a-InGaZnO4 model prepared by cooling at 3 K/ps, Zn atom (bonded to 4 O; 3.37 Å from the defect) at an O vacancy (charge +2; the missing O was bonded to 1 In and 1 Ga; nearest metals In at 2.3 Å, Zn at 2.9 Å, Ga at 3.1 Å, In at 3.2 Å and In at 3.3 Å)
functional: HSE06 on r2SCAN geometries
remark: such values missed their lab check; a learned potential made the glass; includes a lasting rearrangement of the glass
⁶⁷Zn quadrupole coupling constant (C_Q): -21.5 MHz

amorphous gallium-zinc oxide (5:1 Ga:Zn), Zn atom (bonded to 5 O; 3.86 Å from the defect) at an O vacancy (charge +2; the missing O was bonded to 3 Ga; nearest metals Ga at 2.0 Å, Ga at 2.2 Å, Ga at 2.2 Å, Ga at 3.1 Å and Ga at 3.6 Å)
functional: r2SCAN
remark: such values missed their lab check; a learned potential made the glass
⁶⁷Zn quadrupole coupling constant (C_Q): -11.7 MHz
quadrupolar asymmetry: 0.72

amorphous gallium-zinc oxide (1:1 Ga:Zn), Zn atom (bonded to 4 O; 3.59 Å from the defect) at an O vacancy holding one H (charge +1; as H on metal; the missing O was bonded to 2 Ga and 1 Zn; nearest metals Ga at 1.8 Å, Zn at 2.0 Å, Ga at 3.1 Å, Ga at 3.5 Å and Zn at 3.6 Å)
functional: r2SCAN
remark: such values missed their lab check; a learned potential made the glass
⁶⁷Zn quadrupole coupling constant (C_Q): 22.4 MHz
quadrupolar asymmetry: 0.69

amorphous In-Ga-Zn oxide (In:Ga:Zn = 3:2:1), Zn atom (bonded to 5 O; 2.90 Å from the defect) at an O vacancy holding one H (charge -1; as H on metal; the missing O was bonded to 2 In, 1 Ga and 1 Zn; nearest metals Ga at 1.6 Å, In at 2.1 Å, In at 2.2 Å, Zn at 2.9 Å and Zn at 3.0 Å)
functional: HSE06 on r2SCAN geometries
remark: such values missed their lab check; a learned potential made the glass; it may ionize in a larger cell; metals trap two of the electrons, and in HSE06 such forms are almost never as stable as charge +1
⁶⁷Zn quadrupole coupling constant (C_Q): 30.6 MHz

amorphous In-Zn oxide (In:Zn = 1:5), Zn atom (bonded to 3 O and 1 H; to 4 O without the defect; 1.89 Å from the defect) at an O vacancy holding one H (charge +1; as H on metal; the missing O was bonded to 4 Zn; nearest metals Zn at 1.9 Å, Zn at 1.9 Å, Zn at 2.1 Å, Zn at 2.6 Å and Zn at 3.2 Å)
functional: LAK on r2SCAN geometries
remark: such values missed their lab check; a learned potential made the glass
⁶⁷Zn quadrupole coupling constant (C_Q): 26.4 MHz

a-In–Ga–Zn–O with cation ratio In:Ga:Zn = 4:1:1, Zn atom (neighbours O at 1.86, 1.91, 2.01 and 2.17 Å; nearest metal In at 3.10 Å; 3.87 Å from the defect) at interstitial H (charge +1; as a hydroxyl; nearest metals Ga at 2.7 Å, Ga at 2.7 Å, In at 2.8 Å, In at 2.8 Å and In at 3.0 Å)
functional: LAK on r2SCAN geometries
remark: such values missed their lab check; a learned potential made the glass
⁶⁷Zn quadrupole coupling constant (C_Q): -26.8 MHz
quadrupolar asymmetry: 0.74

amorphous indium-zinc oxide (1:3 In:Zn), Zn atom (bonded to 4 O; 3.84 Å from the defect) at an O vacancy with one H 3.7 Å away (charge -1; as H on metal; the missing O was bonded to 4 Zn; the metals nearest to the vacant site are Zn at 1.3 Å, Zn at 1.7 Å, Zn at 1.7 Å, Zn at 2.8 Å and In at 3.3 Å)
functional: r2SCAN
remark: such values missed their lab check; a learned potential made the glass; it may ionize in a larger cell; metals trap two of the electrons, and in HSE06 such forms are almost never as stable as charge +1; includes a lasting rearrangement of the glass
⁶⁷Zn quadrupole coupling constant (C_Q): -23.7 MHz
quadrupolar asymmetry: 0.28

amorphous In-Ga-Zn oxide (In:Ga:Zn = 1:3:6), Zn atom (bonded to 4 O; 3.93 Å from the defect) at an O vacancy (charge 0; the missing O was bonded to 4 Zn; nearest metals Zn at 1.6 Å, Zn at 1.8 Å, Zn at 1.9 Å, Zn at 2.6 Å and Ga at 3.5 Å)
functional: LAK on r2SCAN geometries
remark: such values missed their lab check; a learned potential made the glass
⁶⁷Zn quadrupole coupling constant (C_Q): 29.3 MHz

a-In–Ga–Zn–O with cation ratio In:Ga:Zn = 1:4:1, Zn atom (bonded to 5 O at 1.95 to 2.10 Å), melt-quench model no. 7, without defects
functional: LAK on r2SCAN geometries
remark: such values missed their lab check; a learned potential made the glass
⁶⁷Zn quadrupole coupling constant (C_Q): 15.1 MHz

amorphous gallium-zinc oxide (1:5 Ga:Zn), Zn atom (bonded to 4 O at 1.89 to 2.20 Å), melt-quench model no. 3, without defects
functional: LAK on r2SCAN geometries
remark: such values missed their lab check; a learned potential made the glass; the sign means little, as η is near 1
⁶⁷Zn quadrupole coupling constant (C_Q): 28.0 MHz

a-In–Ga–Zn–O with cation ratio In:Ga:Zn = 5:1:6, Zn atom (bonded to 4 O at 1.92 to 2.03 Å) (the higher in coupling of 2 such), melt-quench model no. 6, without defects
functional: LAK on r2SCAN geometries
remark: such values missed their lab check; a learned potential made the glass
⁶⁷Zn quadrupole coupling constant (C_Q): 12.7 MHz

a-In–Ga–Zn–O with cation ratio In:Ga:Zn = 4:2:3, Zn atom (bonded to 4 O; 3.75 Å from the defect) at interstitial H (charge -1; as H on metal; nearest metals Zn at 1.6 Å, In at 2.0 Å, Zn at 2.7 Å, Zn at 2.8 Å and Zn at 3.1 Å)
functional: LAK on r2SCAN geometries
remark: such values missed their lab check; a learned potential made the glass; usually not the lowest form at this charge; includes a lasting rearrangement of the glass
⁶⁷Zn quadrupole coupling constant (C_Q): 15.5 MHz

amorphous Ga-Zn oxide (Ga:Zn = 2:1), Zn atom (neighbours O at 1.87, 1.92, 1.94 and 2.46 Å; nearest metal Ga at 2.82 Å; 2.81 Å from the defect) at interstitial H (charge +1; as a hydroxyl; nearest metals Ga at 2.3 Å, Ga at 2.5 Å, Ga at 2.5 Å, Ga at 2.7 Å and Zn at 2.8 Å)
functional: HSE06 on r2SCAN geometries
remark: such values missed their lab check; a learned potential made the glass; includes a lasting rearrangement of the glass
⁶⁷Zn quadrupole coupling constant (C_Q): 43.7 MHz
quadrupolar asymmetry: 0.60

amorphous indium-zinc oxide (2:1 In:Zn), Zn atom (bonded to 4 O at 1.92 to 1.99 Å), melt-quench model no. 3, without defects
functional: LAK on r2SCAN geometries
remark: such values missed their lab check; a learned potential made the glass
⁶⁷Zn quadrupole coupling constant (C_Q): -14.0 MHz

amorphous indium-zinc oxide (1:1 In:Zn), Zn atom (bonded to 4 O; 3.26 Å from the defect) at an O vacancy holding two H (charge 0; as two H on metals; the missing O was bonded to 3 In and 1 Zn; nearest metals Zn at 1.9 Å, In at 2.1 Å, In at 2.2 Å, In at 2.8 Å and In at 3.0 Å)
functional: HSE06 on r2SCAN geometries
remark: such values missed their lab check; a learned potential made the glass
⁶⁷Zn quadrupole coupling constant (C_Q): 26.8 MHz

amorphous indium-zinc oxide (1:2 In:Zn), Zn atom (bonded to 5 O; 3.18 Å from the defect) at an O vacancy (charge +2; the missing O was bonded to 2 In and 2 Zn; nearest metals Zn at 2.3 Å, Zn at 2.3 Å, In at 2.7 Å, In at 3.0 Å and Zn at 3.0 Å)
functional: HSE06 on r2SCAN geometries
remark: such values missed their lab check; a learned potential made the glass
⁶⁷Zn quadrupole coupling constant (C_Q): 18.8 MHz

amorphous gallium-zinc oxide (1:2 Ga:Zn), Zn atom (bonded to 4 O; 3.54 Å from the defect) at interstitial H (charge -1; as a hydroxyl; nearest metals Ga at 2.5 Å, Zn at 2.6 Å, Zn at 2.7 Å, Zn at 2.8 Å and Ga at 2.8 Å)
functional: r2SCAN
remark: such values missed their lab check; a learned potential made the glass; metals trap two of the electrons, and in HSE06 such forms are almost never as stable as charge +1; the sign means little, as η is near 1
⁶⁷Zn quadrupole coupling constant (C_Q): -18.3 MHz
quadrupolar asymmetry: 0.96

a-In–Ga–Zn–O with cation ratio In:Ga:Zn = 1:3:2, Zn atom (bonded to 5 O; 3.90 Å from the defect) at an O vacancy (charge 0; the missing O was bonded to 1 In and 2 Ga; nearest metals Ga at 1.8 Å, In at 1.8 Å, Ga at 2.8 Å, Ga at 3.3 Å and Zn at 3.3 Å)
functional: r2SCAN
remark: such values missed their lab check; a learned potential made the glass
⁶⁷Zn quadrupole coupling constant (C_Q): 8.1 MHz
quadrupolar asymmetry: 0.57

a-In–Ga–Zn–O with cation ratio In:Ga:Zn = 3:1:2, Zn atom (bonded to 5 O; 3.85 Å from the defect) at an O vacancy (charge 0; the missing O was bonded to 2 In, 1 Ga and 1 Zn; nearest metals In at 1.7 Å, Ga at 1.8 Å, In at 2.7 Å, Zn at 2.7 Å and Ga at 3.6 Å)
functional: HSE06 on r2SCAN geometries
remark: such values missed their lab check; a learned potential made the glass; the sign means little, as η is near 1
⁶⁷Zn quadrupole coupling constant (C_Q): -16.4 MHz

a-In–Ga–Zn–O with cation ratio In:Ga:Zn = 2:3:1, Zn atom (bonded to 4 O; 3.79 Å from the defect) at an O vacancy with one H 4.2 Å away (charge -1; as H on metal; the missing O was bonded to 2 In and 2 Ga; the metals nearest to the vacant site are In at 1.6 Å, Zn at 1.8 Å, Ga at 1.9 Å, Ga at 3.1 Å and Ga at 3.6 Å)
functional: LAK on r2SCAN geometries
remark: such values missed their lab check; a learned potential made the glass; it may ionize in a larger cell; metals trap two of the electrons, and in HSE06 such forms are almost never as stable as charge +1; the sign means little, as η is near 1
⁶⁷Zn quadrupole coupling constant (C_Q): -13.5 MHz

amorphous In-Ga-Zn oxide (In:Ga:Zn = 2:1:3), Zn atom (bonded to 4 O; 2.34 Å from the defect) at interstitial H (charge +1; as a hydroxyl; nearest metals Zn at 2.3 Å, Ga at 2.5 Å, Ga at 2.6 Å, In at 2.6 Å and In at 2.9 Å)
functional: LAK on r2SCAN geometries
remark: such values missed their lab check; a learned potential made the glass
⁶⁷Zn quadrupole coupling constant (C_Q): 21.9 MHz

a-In–Ga–Zn–O with cation ratio In:Ga:Zn = 1:1:4, Zn atom (bonded to 4 O; 3.88 Å from the defect) at an O vacancy (charge +2; the missing O was bonded to 4 Zn; nearest metals Zn at 1.9 Å, Zn at 2.0 Å, Zn at 2.2 Å, Zn at 2.5 Å and Zn at 3.4 Å)
functional: HSE06 on r2SCAN geometries
remark: such values missed their lab check; a learned potential made the glass; includes a lasting rearrangement of the glass
⁶⁷Zn quadrupole coupling constant (C_Q): 31.8 MHz

amorphous indium-zinc oxide (5:1 In:Zn), Zn atom (bonded to 4 O; 3.05 Å from the defect) at an O vacancy (charge +2; the missing O was bonded to 3 In; nearest metals In at 2.1 Å, In at 2.1 Å, In at 2.7 Å, Zn at 3.0 Å and In at 3.8 Å)
functional: HSE06 on r2SCAN geometries
remark: such values missed their lab check; a learned potential made the glass
⁶⁷Zn quadrupole coupling constant (C_Q): -23.9 MHz

a-In–Ga–Zn–O with cation ratio In:Ga:Zn = 1:1:2, Zn atom (bonded to 4 O; 3.48 Å from the defect) at interstitial H (charge -1; as a hydroxyl; nearest metals Zn at 2.4 Å, Zn at 2.4 Å, Zn at 2.5 Å, Zn at 2.8 Å and In at 2.9 Å)
functional: r2SCAN
remark: such values missed their lab check; a learned potential made the glass; it may ionize in a larger cell; metals trap two of the electrons, and in HSE06 such forms are almost never as stable as charge +1; includes a lasting rearrangement of the glass
⁶⁷Zn quadrupole coupling constant (C_Q): -10.0 MHz
quadrupolar asymmetry: 0.89